At the GGA-PBE level, a neutral In-on-Bi antisite in In5Bi (R-3m) (24-atom cell) shows an average outward relaxation of the first-neighbor shell around the defect of -0.111 Å and a greatest distance moved by any host atom of 0.117 Å.
At the PBE+D3(BJ) level, a neutral Hf vacancy in HfZrSSe3 (P3m1) (24-atom cell) shows an average outward relaxation of the first-neighbor shell around the defect of -0.055 Å and a greatest distance moved by any host atom of 0.086 Å.